NaAgSn$_{2}$Br$_{6}$ (sodium silver tin bromide) (space group R3, rhombohedral)
functional: r2SCAN+rVV10
Bader volume averaged over Na sites: 9.4 Å^3
Bader volume averaged over Ag sites: 20.8 Å^3
Bader volume averaged over Sn sites: 25.1 Å^3
Bader volume averaged over Br sites: 38.5 Å^3

CrB-type YGe
functional: DFT (r2SCAN)
yttrium electric field gradient (V$_{zz}$): 1.62 ×10²¹ V/m²
η of the EFG at Y: 0.93
germanium electric field gradient (V$_{zz}$): -9.94 ×10²¹ V/m²
η of the EFG at Ge: 0.10
abs(C$_{Q}$) for Ge: 47.1 MHz
Ge NQR frequency ν$_{NQR}$ (highest line): 7.84 MHz

CaPdPtAl$_{5}$ intermetallic (space group Imm2, orthorhombic)
functional: DFT (r2SCAN)
volume-normalized absorption cross section of a small nanosphere in water (400–700 nm): 16 μm²/μm³
volume-normalized absorption cross section of a small nanosphere in water (700–1350 nm): 4.9 μm²/μm³

Ca$_{2}$Ag$_{3}$Au intermetallic (space group Cm, monoclinic)
functional: DFT (r2SCAN)
average Ca Bader charge: 1.42 e
average Ag Bader charge: -0.59 e
average Au Bader charge: -1.06 e